LAK with a full core hole on r2SCAN geometries predicts that an O atom (neighbours Ga at 1.87 Å (which has 4 O), In at 2.16 Å (5 O), Zn at 2.26 Å (5 O), In at 2.34 Å (5 O); 2.39 Å from the defect) at an O vacancy (charge +2; the missing O was bonded to 3 In and 1 Zn; nearest metals Zn at 1.7 Å, In at 2.2 Å, In at 2.3 Å, Ga at 3.1 Å and Ga at 3.3 Å) in am-InGaZnO$_{4}$ (remark: such values missed their lab check; a learned potential made the glass; includes a lasting rearrangement of the glass) has a shift of the onset of the O K-edge absorption (relative to the same atom without the defect) of -0.48 eV and a shift of the centroid of the O K-edge absorption (relative to the same atom without the defect) of -0.58 eV.
r2SCAN with a full core hole predicts that an O atom (neighbours Ga at 1.82 Å (which has 5 O), Zn at 1.93 Å (4 O), In at 2.11 Å (5 O); 2.78 Å from the defect) at an O vacancy (charge +2; the missing O was bonded to 2 In and 1 Zn; nearest metals In at 2.6 Å, In at 2.6 Å, Zn at 2.9 Å, Ga at 3.1 Å and In at 3.5 Å) in amorphous InGaZnO_x (In/Ga/Zn molar ratio 3/1/1) (remark: such values missed their lab check; a learned potential made the glass; includes a lasting rearrangement of the glass) has a shift of the onset of the O K-edge absorption (relative to the same atom without the defect) of -0.75 eV and a shift of the centroid of the O K-edge absorption (relative to the same atom without the defect) of 0.19 eV.